DFT results

r2SCAN+rVV10 predicts that an antipolar o-Hf0.5Zr0.5O2 (001) film (Pbca, freestanding, 6 cation layers thick) (10.0 x 5.2 x 5.1 Å reference cell for hkl, interleaved Hf and Zr planes, top and bottom surfaces each with 2 H2O adsorbed per 53 Å² cell) (remark: this method missed its lab check) has a surface energy (mean of both faces, relative to the crystal and free H2O at 0 K) of 0.6 J/m2 and an energy change from the bare film (per H2O taken up, negative if favorable) of -2.458 eV. r2SCAN on r2SCAN+rVV10 geometries predicts that a polar o-phase (Pca21) HfO2 (110) film with 8 layers of metal ions and vacuum on both sides (polar c axis, 1 × (3 O → 2 N) per 36 Å² cell on each surface) (remark: not checked against measurements) has a surface energy (mean of both faces, relative to the crystal and free NH3 and H2O at 0 K) of 3.8 J/m2, an energy relative to the bulk monoclinic (P21/c) phase and free NH3 and H2O at 0 K of 1153.9 meV per cation, an energy of the crystal that it was cut from relative to the bulk monoclinic (P21/c) phase of 61.7 meV per cation, an energy change from the bare film (per 3 O replaced by 2 N, taking up NH3 and giving off H2O, negative if favorable) of 4.587 eV and a magnitude of the difference between its faces' vacuum levels of 0.01 eV. HSE06 on r2SCAN+rVV10 geometries gives a t-ZrO2 (001) slab in vacuum (P42/nmc, 3 cation layers) (indexing cell: 3.6 × 3.6 × 5.2 Å, adsorbates: none) (remark: not checked against measurements) a surface energy (mean of both faces) of 1.2 J/m2, an energy relative to the bulk monoclinic (P21/c) phase of 756.3 meV per cation, an energy of the crystal that it was cut from relative to the bulk monoclinic (P21/c) phase of 95.3 meV per cation and a magnitude of the difference between its faces' vacuum levels of 0.01 eV.